Calculations on a sheet of Sb2Se2Te (bilayer, one layer rotated by 180°, Se directly above Se) with PBE+D3(BJ) (remark: doubtful) yield an electron affinity of 4.16 eV.

With LDA (VWN), we obtain for Co2CuNiPt2 (space group Pmn2_1) (2/2 superlattice) a magnetic moment per atom of 0.81 μ_B/atom.

With PET-MAD-S 1.6 (machine-learned potential), we obtain for Cd3ZnS2TeSe (space group Pm) (2 + 2 superlattice) a formation energy per atom of -0.75 eV atom⁻¹.

With LDA, we obtain for a sheet of Te2W (remark: doubtful: it includes the strain energy of another functional's geometry) a formation energy per atom of -0.03 eV atom⁻¹.

With SevenNet-0 (machine-learned potential), we obtain for a sheet of ordered In0.5Ga0.5O (remark: doubtful: it includes the strain energy of another functional's geometry) a formation energy per atom of -1.23 eV atom⁻¹.

Calculations on ordered Ta0.5Nb0.5N (space group Pmm2) (2/2 superlattice) with PBE yield a m_e* of 0.48 m_e.

With PBE+D3(BJ), we obtain for ordered Sn0.5Ge0.5Se2 (space group P-3m1) (2/2 superlattice) a volume per atom of 23.6 Å³/atom.

With PET-OMat-S+D3(BJ) (machine-learned potential), we obtain for a sheet of SSeW (bilayer, 180° twist, S on top of W) an interlayer binding energy E_b of the two sheets of 0.530 J/m^2.

Calculations on CdHgS2 (space group P3m1) (3 + 3 superlattice) with Stillinger-Weber (force field) yield a volume per atom of 25.0 Å³/atom.

Calculations on fcc Pd with r2SCAN (remark: doubtful) yield a mean density of states in a window of roughly ±0.4 eV centred on E_F of 1.618 states/eV per atom.

Calculations on MoSSeTi (space group P3m1) with PBE yield a mean density of states in a window of roughly ±0.4 eV centred on E_F of 0.756 states/eV per atom, a Hill-averaged shear modulus G_H of 89.30 GPa, a Hill Young's modulus E_H of 223.4 GPa, an elastic tensor component C11 of 219.1 GPa, an elastic tensor component C12 of 90.06 GPa and an elastic tensor component C13 of 111.9 GPa.

Calculations on ordered Ta0.5Nb0.5WGeSi3 (space group Pm) (1/1 superlattice) with MS2 yield a mean density of states in a window of roughly ±0.4 eV centred on E_F of 0.250 states/eV per atom.

With PET-OMat-S (machine-learned potential), we obtain for ordered Sc0.25Al0.25In0.5N (space group P2/c) (2/2 superlattice) a volume per atom of 11.5 Å³/atom.

Calculations on FeCo3 (space group Pmm2) with PBE yield a magnetic moment per atom of 1.81 μ_B/atom.

With r2SCAN, we obtain for chalcopyrite ZnGeAs2 (space group I-42d) a m_e* of 0.04 m_e.

With PBE, we obtain for CCrFeN (space group P3m1) (2/2 superlattice) a magnetic moment per atom of 0.75 μ_B/atom.

Calculations on As2Cd2Eu (space group P-3m1) with PBE yield a volume per atom of 25.5 Å³/atom.

With revPBE, we obtain for ordered Mg0.5Cd0.5Se0.5S0.5 (space group Pc) (2/2 superlattice) a formation energy per atom of -1.02 eV atom⁻¹.

With HSE06, we obtain for a sheet of MoSeTe (two layers, parallel, Se over a hollow) (remark: doubtful) an electron affinity of 3.32 eV.

With r2SCAN, we obtain for AgCuF4Li2 (space group P-6m2) (1/1 superlattice) (remark: doubtful: it includes the strain energy of another functional's geometry) a formation energy per atom of -2.08 eV atom⁻¹.

Calculations on MoWGe2Si2 (space group Cmm2) (2 + 2 superlattice) with WC yield a mean density of states in a window of roughly ±0.4 eV centred on E_F of 0.188 states/eV per atom.

With PBE+D3(BJ), we obtain for a sheet of ZrSeTe (two layers, turned 180°, Se over Zr) an a-axis length of 3.816 Å, a nearest-neighbor distance averaged over all atoms of 2.753 Å, a thickness between the outermost atoms of 9.880 Å and a vertical separation of the two layer centers of 6.460 Å.

Calculations on LiBiO3 (space group R-3c) with PBE yield a volume per atom of 12.4 Å³/atom.

With GLLB-SC, we obtain for ordered Mg0.25Zn0.25Cd0.5Te (space group P-4m2) (1/1 superlattice) a m_e* of 0.13 m_e.

Calculations on Al2LaSbO6 (space group P4/mmm) (1 + 1 superlattice) with PBEsol yield a bulk elastic modulus of 205 GPa.

Calculations on Cd2Se3Zn (space group P3m1) with rSCAN (remark: doubtful: it includes the strain energy of another functional's geometry) yield a formation energy per atom of -0.75 eV atom⁻¹.

Calculations on a sheet of Se2W (bilayer, 0° twist, Se atop Se) with PBE yield a calculated E_g^dir of 1.693 eV.

Calculations on Al2In2N6ScY (space group P3m1) (2/2 superlattice) with PBEsol (remark: doubtful: the cell may not be fully relaxed) yield a hole conductivity effective mass (directional harmonic mean) of 0.980 m_e.

With PBE+D3(BJ), we obtain for ordered HfSTe0.5Se0.5 (space group P3m1) (2/2 superlattice) a mass density of 7.264 g/cm^3, a nearest-neighbor distance averaged over all atoms of 2.613 Å, an a-axis length of 3.687 Å, a unit-cell edge length c of 24.38 Å, an average bond length from Se to its 3 closest atoms of 2.674 Å and an average bond length from Te to its 3 closest atoms of 2.878 Å.

With vdW-DF, we obtain for SnGeSi4 (space group I-4m2) (1 + 1 superlattice) a volume per atom of 24.5 Å³/atom.

With mBJ, we obtain for ordered Hf0.5Zr0.5SnO4 (space group P-1) (1/1 superlattice) a hole conductivity effective mass (directional harmonic mean) of 2.056 m_e.

With r2SCAN+rVV10, we obtain for AuSb2Sn2 (space group Aea2) (1/1 superlattice) (remark: doubtful) a mean density of states in a window of roughly ±0.4 eV centred on E_F of 0.460 states/eV per atom.